Computed values

HfAg₅ [P4/mmm, #123], +2% biaxial strain in (001), no Poisson relaxation by mBEEF -> DOS near E_F (about ±0.2 eV) 0.550 states/eV per atom, strain energy per atom 8.674 meV per atom, mean in-plane stress σ_∥ (positive = tensile) 3.625 GPa
Ge2SiC [Pmm2] by LDA -> DOS near E_F (about ±0.2 eV) 0.225 states/eV per atom, average electron speed at the Fermi level 9.020 10⁵ m/s
IrPdSi2 [Pmn21] by optB88-vdW -> DOS near E_F (about ±0.2 eV) 0.187 states/eV per atom
Ti2TaAl [Fm-3m] by r2SCAN -> DOS near E_F (about ±0.2 eV) 0.978 states/eV per atom, average electron speed at the Fermi level 3.332 10⁵ m/s, free-carrier plasma energy averaged over all directions 4.382 eV, ρ_0λ averaged over transport directions 9.375 10⁻¹⁶ Ω m²
VGe [P2₁3, #198] by BEEF-vdW -> DOS near E_F (about ±0.2 eV) 0.572 states/eV per atom
Ti3ZnGa3Ge2 [P-62m] by AM05 -> DOS near E_F (about ±0.2 eV) 0.582 states/eV per atom
PbSi3 [Fmm2], on the lattice of SnSi3 by r2SCAN -> DOS near E_F (about ±0.2 eV) 0.033 states/eV per atom
LaYIr₄ [F-43m, #216] by PBEsol (remark: doubtful: the average over energy may be far from the value at the Fermi level itself, and can even change the other way) -> DOS near E_F (about ±0.2 eV) 0.650 states/eV per atom
GaGe [P4/nmm, #129] by PBEsol -> DOS near E_F (about ±0.2 eV) 0.447 states/eV per atom, free-carrier plasma energy averaged over all directions 12.05 eV, intraband plasma frequency ω_p (E ∥ ab) 11.93 eV, c-axis Drude plasma frequency 12.29 eV, ρ_0λ averaged over transport directions 5.326 10⁻¹⁶ Ω m², bulk resistivity × MFP, basal plane 5.337 10⁻¹⁶ Ω m²
LaZnGa2 [R-3m] by r2SCAN+SOC -> DOS near E_F (about ±0.2 eV) 0.334 states/eV per atom, average electron speed at the Fermi level 6.287 10⁵ m/s
LaSb₂B₂N [I4/mmm, #139] by BLYP -> DOS near E_F (about ±0.2 eV) 0.308 states/eV per atom
TaNb₂N [Cmmm, #65] by HSE06 -> DOS near E_F (about ±0.2 eV) 0.483 states/eV per atom, average electron speed at the Fermi level 4.451 10⁵ m/s
orthorhombic NiGe [Pnma], +1.6% biaxial strain in the (010) plane by r2SCAN -> DOS near E_F (about ±0.2 eV) 0.317 states/eV per atom, strain energy per atom 2.886 meV per atom, mean in-plane stress σ_∥ (positive = tensile) 2.201 GPa
LaAu2Cd2 [I4/mmm], on the lattice of LaAu2Ag2 by HSE06 -> DOS near E_F (about ±0.2 eV) 0.391 states/eV per atom
AuInPd₂ [P4/mmm, #123] by PBEsol -> DOS near E_F (about ±0.2 eV) 0.297 states/eV per atom, elastic modulus C11 161.8 GPa, elastic modulus C12 173.6 GPa, elastic modulus C13 145.3 GPa, elastic modulus C33 227.3 GPa, elastic modulus C44 65.82 GPa
NbV3Ni2 [Fmm2], on the lattice of Ta3NbNi2 by HSE06 -> DOS near E_F (about ±0.2 eV) 0.563 states/eV per atom